Calculated properties

methyl-functionalized amorphous SiO<sub>2</sub> (model of SiOCH) with 2.8 Si-CH<sub>3</sub>/nm² and 1.4 OH/nm², reaction O-H* + IMe → O* and (IMe·H)* (IMe = 1,3-dimethylimidazol-2-ylidene), 1.45 nm² cell, gas at 10 Pa | transition-state theory on ωB97M-V//r²SCAN+rVV10 (remark: r2SCAN+rVV10 missed its lab check on sticking probabilities; one patch of a glass that a learned potential made; the product can fall back, so it assumes a further step that takes 1 s; the slab may have a lower form) | common logarithm of the net per-site reaction rate in s⁻¹ at 150 °C, competition from other reactions ignored: 0.5 | common logarithm of the net per-site reaction rate in s⁻¹ at 250 °C, competition from other reactions ignored: -2.1 | common logarithm of the net per-site reaction rate in s⁻¹ at 350 °C, competition from other reactions ignored: -3.9 | common logarithm of the net per-site reaction rate in s⁻¹ at 450 °C, competition from other reactions ignored: -5.3
a-Si<sub>3</sub>N<sub>4</sub> with an areal density of 4.3 per nm² for NH<sub>2</sub> and 4.3 per nm² for NH, reaction N-H* + Ru(PhEt)(Et-chd) → N-Ru(Et-chd)(PhEt·H)* (Ru(PhEt)(Et-chd) = (1-ethyl-1,4-cyclohexadiene)(ethylbenzene)ruthenium) at a full inhibitor layer of acetylacetone (enol) (bound by Hacac + NH2* → C5H7O2* + NH3; 3.4 per nm²), less one molecule per cell,, 1.16 nm² cell, gas at 10 Pa | transition-state theory on HSE06-D3(BJ)//r²SCAN+rVV10 (remark: not checked against measurements; a higher saddle may lie on the way; its edge-sharing tetrahedra may be unusually reactive; one patch of a glass that a learned potential made; the product can fall back, so it assumes a further step that takes 1 s; the slab has a lower form; with estimated vibrations) | common logarithm of the net per-site reaction rate in s⁻¹ at 150 °C, competition from other reactions ignored: -40.8 | common logarithm of the net per-site reaction rate in s⁻¹ at 250 °C, competition from other reactions ignored: -36.0 | common logarithm of the net per-site reaction rate in s⁻¹ at 350 °C, competition from other reactions ignored: -32.7